Calculations on gaseous SbH2Ph (name: dihydrido(phenyl)antimony) with r2SCAN-D4//ωB97X-D3(BJ) (remark: not checked against measurements) yield a vertical ionisation energy (VIE) of 8.77 eV and an adiabatic ionization energy of 8.18 eV.
Calculations on the reaction RuCpEt(CO)2 → Ru(C5H5)Et(CO)* + CO (RuCpEt(CO)2 = dicarbonyl(cyclopentadienyl)(ethyl)ruthenium) on amorphous Al2O3 with 7.2 OH per nm² (1.11 nm² cell, gas at 10 Pa) with transition-state theory on optB88-vdW//r2SCAN+rVV10 (remark: r2SCAN+rVV10 missed its lab check on sticking probabilities; includes a surface proton's move; one patch of a glass that a learned potential made; the slab has a lower form; with estimated vibrations) yield a log k (base 10, k in s⁻¹) for the surface reaction from the adsorbed state at 250 °C of -5.9.
With transition-state theory on HSE06-D3(BJ)//r2SCAN+rVV10, we obtain for MoO2Cl2 adsorbed on a full inhibitor layer of aniline (bound by aniline + OH* → C6H6N* + H2O; 3.4 per nm²), less one molecule per cell, on a-SiO2 with an OH site density of 4.1 sites/nm² (supercell area of 1.45 nm²) (remark: not checked against measurements; one patch of a glass that a learned potential made; the slab has a lower form; with estimated vibrations) an Arrhenius desorption activation energy of the intact molecule at 400 °C of 0.65 eV, a decadic logarithm of the molecular desorption rate constant in s⁻¹ at 250 °C of 11.0 and a decadic logarithm of the molecular desorption rate constant in s⁻¹ at 400 °C of 12.4.
Calculations on Al on Si's site next to Au on Si's site in diamond cubic Si [Fd-3m] (charge -1, spin 1/2, about Cs symmetry, nucleus: Au with 3 Si at 2.36 to 2.40 Å and 1 Al at 2.53 Å, part of the defect, 2.4 Å from the atom with the most spin) with r2SCAN on HSE06 geometries (remark: transition-metal guests' couplings missed their lab check; the orbital term is left out, and may be large) yield a ¹⁹⁷Au Fermi contact term a_iso of -36.4 MHz and a b(¹⁹⁷Au) (A∥ = A_iso + 2b) of 17.9 MHz.
Calculations on a Ga atom (bonded to 4 O; 2.82 Å from the defect) at interstitial H (charge -1; as a hydroxyl; nearest metals Zn at 2.5 Å, Ga at 2.5 Å, In at 2.7 Å, Ga at 2.8 Å and Ga at 2.8 Å) in a-In–Ga–Zn–O with cation ratio In:Ga:Zn = 2:2:1 with LAK on r2SCAN geometries (remark: such values missed their lab check; a learned potential made the glass; metals trap two of the electrons, and in HSE06 such forms are almost never as stable as charge +1) yield a nuclear quadrupole coupling constant C_Q of ⁷¹Ga of 20.5 MHz.
Calculations on atomic N adsorbed on bare bixbyite In2O3(111) (coverage of 0.56 × 10¹⁴ cm⁻²) with r2SCAN+rVV10 (remark: not checked against measurements; the gap nearly closes, so it's sensitive to the cell and method; a bond of the surface opens) yield an energy of adsorption, negative when adsorption is favorable of -2.14 eV and an adsorption energy with respect to 1/2 N2(g) of 2.65 eV.
With ωB97M-V without VV10//ωB97X-D3(BJ), we obtain for gaseous SiCl2(OH) (name: dichloro(hydroxo)silicon) (remark: not checked against measurements) an average static electronic dipole polarizability of 8.99 Å³.
Calculations on w-AlN:In with In at 16.7% of cation sites ((0001) film, +3% biaxial strain, one Al40In8N48 SQS) with DFT (PBEsol) (remark: the same calculation in r2SCAN+rVV10 missed its lab check) yield a kt2 (electromechanical coupling) of 13.3 %.
With RPBE on r2SCAN+rVV10 geometries, we obtain for Ca adatom on a free-standing graphene monolayer with one missing C atom (remark: the same calculation in r2SCAN+rVV10 missed its lab check) a binding energy at the most stable site, relative to the free atom (positive = bound) of 3.15 eV, a relative energy of the permeation transition state (reference: isolated atom) of 2.76 eV, an energy at the most stable site relative to an adatom on the pristine sheet of -2.79 eV and a transition-state energy for passing through the sheet, relative to an adatom on the pristine sheet of 3.11 eV.
Calculations on the reaction Al(iPr-amd)(CH3)2* → Al(CH3)2* + iPr-amd* on Al/Ni-terminated NiAl(110) (iPr-amd: N,N'-diisopropylacetamidinate) with optB88-vdW//rev-vdW-DF2 (remark: the same calculation in rev-vdW-DF2 missed its lab check) yield an intrinsic activation energy of the surface step, from the adsorbed reactant of 0.15 eV and an ETS relative to the gas-phase reactant of -0.87 eV.
With r2SCAN meta-GGA, we obtain for Sc on Ti's site in anatase TiO2 [I41/amd] (charge -1, atom: Ti with 6 O at 1.91 to 2.01 Å, 3.1 Å from the defect) a net Bader charge on Ti in the ground state of 2.32 e and a Ti Bader charge variation ΔQ with respect to the perfect lattice of -0.01 e.
Calculations on substitutional N at the O site with added H near the interface between amorphous Al2O3 and bixbyite In2O3(001) (0.1 Å from interface 1, on the bixbyite In2O3 side) with r2SCAN meta-GGA (remark: one site in one model; not checked against measurements) yield a binding energy (positive if bound) relative to interstitial H 7.3 Å into the bixbyite In2O3 (Fermi level at mid-gap of bixbyite In2O3) of 1.26 eV and a binding energy (positive if bound) relative to interstitial H 7.3 Å into the bixbyite In2O3 (Fermi level at the CBM of bixbyite In2O3) of 1.66 eV.
Calculations on the gas-phase electron-impact dissociative ionization TeH(SH) + e⁻ → H⁺ + Te(SH) + 2e⁻ with r2SCAN-D4//ωB97X-D3(BJ) (remark: not checked against measurements) yield a thermochemical threshold Eth(0 K) of 16.09 eV.
With binary-encounter-Bethe (BEB) theory on Hartree-Fock orbitals with an ωB97M-V threshold, we obtain for gaseous ZrCl2 (name: zirconium dichloride) (remark: not checked against measurements; its ionization threshold is unsure; Hartree-Fock's electronic state may differ from DFT's) a ⟨σ_ion v⟩ for Maxwellian electrons at kT_e = 2 eV of 6.2e-16 m³/s, a ⟨σ_ion v⟩ for Maxwellian electrons at kT_e = 3 eV of 3.8e-15 m³/s, a ⟨σ_ion v⟩ for Maxwellian electrons at kT_e = 5 eV of 2e-14 m³/s and a ⟨σ_ion v⟩ for Maxwellian electrons at kT_e = 10 eV of 9e-14 m³/s.
With optB88-vdW//r2SCAN+rVV10, we obtain for the reaction [C6H4N3]H* + HfCl4 → [C6H4N3]HfCl3* + HCl at a full inhibitor layer of benzotriazole (bound by benzotriazole → C6H5N3*; 2.0 per nm²) on clean W(110) surface (supercell area of 1.48 nm²) (remark: not checked against measurements) an E(adsorbed products) − E(separated reactants) of -0.25 eV and a ΔE, separated reactants → separated products of 0.24 eV.
With transition-state theory on r2SCAN+rVV10 (no better than guessing on published processes), we obtain for the initial uptake of bis(cyclopentadienyl)dimethylhafnium with no inhibitor on native copper oxide, modeled as Cu2O(100) with 5.6 bridging OH groups per nm², versus amorphous SiO2 with 4.1 OH groups per nm² (precursor supplied at 10 Pa) (remark: this method missed its lab check on sticking probabilities; first steps on ideal surfaces, not a film's selectivity; one patch of a glass that a learned potential made; the slab has a lower form; this approach missed its lab check on selectivity) a log10 of the uptake rate on oxidised Cu over that on SiO2 at 150 °C of -0.1, a log10 of the uptake rate on oxidised Cu over that on SiO2 at 250 °C of -0.8 and a log10 of the uptake rate on oxidised Cu over that on SiO2 at 350 °C of -1.3.